YMgCo (Cmcm); r²SCAN; antiferromagnetic transition temperature 596 K
Mg3Zr2Pt2 (R-3m); r²SCAN; main component Vzz of the EFG tensor at Pt 9.96 ×10²¹ V/m²; asymmetry parameter η of the Pt EFG tensor 0.00
cubic PbSe (111)/tetragonal TeO2 (110) stack; r2SCAN+rVV10 with HSE06 band edges (remark: this method missed its lab check); conduction band offset ΔEc (positive if lower in TeO2) -1.71 eV
Ta4FeAs (P4/mcc); r2SCAN + SOC; m_orb(Fe) for M ∥ c 0.020 Bohr magnetons; orbital magnetic moment of iron with spins along [110] 0.017 Bohr magnetons
layered hexagonal MgMoN2, Re on the Mo site; r2SCAN with HSE06 band edges; donor ionization energy (0/+) 0.05 eV
Li2CeP2 (P-3m1); HSE06 + SOC (remark: The electrons are so heavy that they may hop rather than move in bands, which the calculation assumes); intrinsic electrical conductivity divided by the relaxation time at 900 K 0.0062 ×10¹⁸ per Ω m s
CuAlCr4S8 (F-43m); r2SCAN + SOC; m_orb(Cr) for M ∥ c -0.016 Bohr magnetons; mL(Cr) with spins along the a direction -0.016 Bohr magnetons
La6Ru2IrAu (R3), 193Ir Mössbauer spectrum; r²SCAN; electric quadrupole splitting at the iridium nucleus -1.37 mm/s; main component Vzz of the EFG tensor at Ir -8.89 ×10²¹ V/m²; asymmetry parameter η of the Ir EFG tensor 0.00
BaAs2O6 (C2/c), La on the Ba site, optimal growth conditions for forming the defect; r2SCAN with HSE06 band edges; formation energy at the VBM for charge state +1 -1.89 eV; formation energy at the VBM for charge state -1 5.64 eV
SrPt2In2 (C2/m); r²SCAN; main component Vzz of the EFG tensor at Pt 25.2 ×10²¹ V/m²; asymmetry parameter η of the Pt EFG tensor 0.14
Ba3P14 (P21/c); r2SCAN + SOC; undoped electrical conductivity over relaxation time along the best-conducting direction at 900 K 5.9e-05 ×10¹⁸ per Ω m s; electrical conductivity divided by relaxation time (undoped, second-best conducting axis, 900 K) 3.5e-05 ×10¹⁸ per Ω m s
moissanite-6H (SiC), n-type conduction; HSE06 + SOC; Seebeck coefficient at 900 K and a carrier concentration of 1e+21 cm⁻³ -106 μV/K
Mg3Al2Se6 (R3); r2SCAN+rVV10; 1D u_rms(Mg) at 298 K 0.125 Å; 1D u_rms(Al) at 298 K 0.110 Å; 1D u_rms(Se) at 298 K 0.116 Å
PdIr2F9 (P321); r²SCAN; rms displacement of Pd along c at 298 K 0.096 Å; 298 K rms displacement ⟨u_⊥c²⟩^(1/2) of palladium atoms 0.105 Å; rms displacement of Ir along c at 298 K 0.074 Å; 298 K rms displacement ⟨u_⊥c²⟩^(1/2) of iridium atoms 0.085 Å; rms displacement of F along c at 298 K 0.131 Å; 298 K rms displacement ⟨u_⊥c²⟩^(1/2) of fluorine atoms 0.124 Å
La2IrCuSn4 (Amm2); r²SCAN; main component Vzz of the EFG tensor at Ir -2.56 ×10²¹ V/m²; asymmetry parameter η of the Ir EFG tensor 0.09; Ir quadrupolar coupling constant CQ (absolute value) 50.4 MHz; position of the highest-frequency peak in the iridium NQR spectrum 25.3 MHz; asymmetry parameter η of the Cu EFG tensor 0.48
Cu2MgSiSe2S2 (Fmm2); GW (G0W0@r2SCAN); calculated energy band gap 2.61 eV